First-principles data

Formula  Case  Method  Remark  Result
methylated amorphous SiO2 (a model of SiOCH), with 2.8 Si-CH3 and 1.4 OH per nm²  reaction O-H* + Si2H6 → O-SiH3* + SiH4, 1.45 nm² cell  optB88-vdW//r2SCAN+rVV10  not checked against measurements; one patch of a glass that a learned potential made; the slab may have a lower form  reaction energy (from the separated reactants to the adsorbed products) -1.36 eV; reaction energy (from the separated reactants to the separated products) -1.20 eV; desorption energy of the gaseous product 0.16 eV
reaction RuO(chd)* → Ru(chd)* + O* on Ru(0001)  chd: 1,3-cyclohexadiene  r2SCAN+rVV10//rev-vdW-DF2  this method puts whole depositions too far uphill  reaction energy (each species adsorbed separately) -0.20 eV
H-transfer step from adsorbed CCHCH2CCCH2CH2CO to the Ir(211) surface, CCHCH2CCCH2CH2CO* → CCHCHCCCH2CH2CO* + H*  -  rev-vdW-DF2  not checked against measurements  reaction energy (each species adsorbed separately) -0.54 eV
H-transfer step from adsorbed HCOOH to the Mo(321) surface, HCOOH* → COOH* + H*  -  rev-vdW-DF2  not checked against measurements  reaction energy (each species adsorbed separately) -0.60 eV